Calculated properties

crystal; symmetry; case; functional; remark; result
tetragonal CdHg₃Se₄; I4̄2m; substitutional Cl impurity at the Se site (Cl(Se)), site fraction 1/16; HSE06; -; "calculated HOMO-LUMO gap 0.000 eV; calculated widest DOS gap near the Fermi level EF 0.226 eV"
orthorhombic Ta₂Ru₃Pd₃; Pmmm; substitutional Ag impurity at the Pd site (Ag(Pd)) (next to 2 Pd, 6 Ru and 4 Ta), site fraction 1/12; r2SCAN+SOC; doubtful: it includes the strain energy of another functional's geometry; substitutional energy 1.31 eV
tetragonal Sr₂MnO₃Cl(100) surface; P4/nmm; 9.6 Å thick layer; PBEsol+DMFT; -; "maximum long-time d-shell magnetic moment in the paramagnetic phase 3.899 Bohr magnetons; max. d-shell μ_inst 3.987 Bohr magnetons"
triclinic Cd₄Hg₃Te₇; P1; neutral Cd-on-Hg antisite (Cd(Hg)) (site 3 of 3), 28-atom supercell, referenced to the pure elements; WC; -; E_form -0.22 eV
tetragonal WRu₃Al₂(110) surface; P4/mmm; 8.5 Å thick layer; r²SCAN; -; density of states N(E) averaged over approximately EF ± 0.2 eV 0.564 states/eV per atom
monoclinic ScBi₂Se₃SCl; Cm; -; rMS-RPBEl; doubtful: it includes the strain energy of another functional's geometry; E_form -0.79 eV per atom
In2Ga3P4Sb; Cm; Se substituting for P (site 4 of 4), 1 in 12; GAM; -; substitutional energy 0.06 eV
ScRuSi; P-62m; Sn substituting for Si (9-fold site), 1 in 9; r²SCAN; -; density of states N(E) averaged over approximately EF ± 0.4 eV 0.283 states/eV per atom